As measured, unstrained VN (NaCl type, Fm-3m) has a band gap of 0 eV (a metal, no gap).
Q: What does DFT (PBEsol) give for VN (vanadium nitride) (P-6m2, hexagonal) (lattice parameters set to WN values)?
A: The theoretical band gap is 0.00 eV.

Q: What does DFT (PBEsol) give for Ga3AlN4 (P-43m, cubic) (+1% equibiaxial strain in (001))?
A: The lowest optical phonon at the zone centre (negative if imaginary) is 188.6 cm⁻¹, the mean electronic relative permittivity is 5.558, the long-wavelength refractive index (mean over directions) is 2.358 and the birefringence (extraordinary less ordinary index) is -0.004.

Q: What does DFT (r2SCAN) give for FePdB (Ima2)?
A: The magnetic moment is 0.91 μB/atom.

As measured, HfSiO4 (phase not stated) at ambient pressure has a density of 6.97 g/cm³.
Task: estimate the DFT (r2SCAN) result for HfSiO4 (hafnium silicate) (I4_1md, tetragonal) (at 15 gigapascals).
Answer: lattice constant a 6.238 Å, lattice constant c 5.903 Å, density 7.824 g/cm³, mean distance to the nearest neighbour 1.779 Å, shortest distance from Si to its first shell of neighbours 1.704 Å and longest distance from Si to its first shell of neighbours 1.910 Å

Q: What does HSE06@PBE give for MgCdPb2O4 (Pm, monoclinic) (strained +1.8% in shear between [001] and [010])?
A: The theoretical band gap is 2.96 eV.

Q: What does MACE-MPA-0 (machine-learned potential) give for BaSr2Hf3O9 (Cmmm, orthorhombic)?
A: The lowest optical phonon at the zone centre (negative if imaginary) is -68.66 cm⁻¹.

Q: What does DFT (PBEsol) give for LaTiAl2O6 (R32, rhombohedral) (at 7.5 gigapascals)?
A: The density of states within about 0.2 eV of the Fermi level is 0.274 states/eV per atom, the spin polarisation near the Fermi level is 100 % and the largest spin moment on one atom is 0.911 μB.

Task: estimate the DFT (PBEsol) result for SrTe2 (I4/mcm, tetragonal).
Answer: volume 33.5 Å³/atom

Task: estimate the DFT (PBE) result for HfRu2MoO8 (P2/m, monoclinic).
Answer: density of states within about 0.4 eV of the Fermi level 0.724 states/eV per atom

Task: estimate the rigid-ion Morse (force field) result for Mg2ZnO3 (P-3m1, trigonal) (ε_[0001] = +3%, uniaxial).
Answer: energy relative to the unstrained cell 7.256 meV/atom and uniaxial stress, positive in tension 8.388 GPa

Task: estimate the HSE06@PBE result for AlBNP (P-6m2, hexagonal) (-2.4% biaxial strain parallel to (0001), zero out-of-plane strain).
Answer: theoretical smallest direct gap 1.376 eV

Task: estimate the LAK result for cubic double perovskite BYNO (-2% equibiaxial strain in (111)).
Answer: electron effective mass 0.73 m_e